Computed values

crystal, space group, case, theory, remark, result
Zn2IrTi, "F-43m, no. 216", -, PET-MAD-S 1.6 (machine-learned potential), -, formation energy -0.5 eV per atom
PdZn5, P-62m, "(10-10) surface, 12.2 Å film", PBEsol, -, density of states within about 0.2 eV of the Fermi level 0.210 states/eV per atom
PdHfTe4, "P-3m1, no. 164", "point defect P_Te (next to 3 Pd), 1 in 16", MACE-MPA-0 (machine-learned potential), doubtful: it includes the strain energy of another functional's geometry, substitution energy 0.8 eV
BiLa14Mg, "P4/mmm, no. 123", "neutral point defect V_La (site 2 of 5), 32-atom cell, from the pure elements", mBEEF, doubtful: it includes the strain energy of another functional's geometry, formation energy 1.3 eV
Mn3NaO6, "C2/m, no. 12", -, r²SCAN+rVV10, "doubtful: the run may have ended in a false, metastable or unconverged electronic or spin state", computed band gap 0.0 eV
Rh2CaGe2, "I4/mmm, no. 139", "neutral point defect V_Ca, 25-atom cell, from the pure elements", r²SCAN+SOC, doubtful: it includes the strain energy of another functional's geometry, formation energy 3.3 eV
ordered ZnS0.125Te0.875, "R3m, no. 160", -, HSE06, -, lattice constant a 4.290 Å; lattice constant c 83.90 Å
ZnTlCl3, "Cc, no. 9", "neutral point defect Zn_Tl, 30-atom cell", r2SCAN, -, mean outward shift of the defect site's first shell of neighbours -0.011 Å; largest shift of a host atom 0.255 Å
Zn2HgCd2S5, "Cm, no. 8", "neutral point defect V_Cd (site 2 of 2), 30-atom cell, from the pure elements", r2SCAN, -, formation energy 4.3 eV
Nb8Ge, "Fmmm, no. 69", "neutral point defect V_Nb (next to 1 Ge and 13 Nb), 36-atom cell, Ge-rich", r²SCAN+SOC, doubtful: it includes the strain energy of another functional's geometry, formation energy 2.8 eV
NiCsI3 (10-10) surface, "P6_3/mmc, no. 194", 13.7 Å film, PBEsol, not the ground state, net magnetic moment 0.4 μB per atom
Ni2TiHfSi2 (100) surface, "Pmn2_1, no. 31", 7.4 Å film, PBEsol, -, density of states within about 0.2 eV of the Fermi level 0.930 states/eV per atom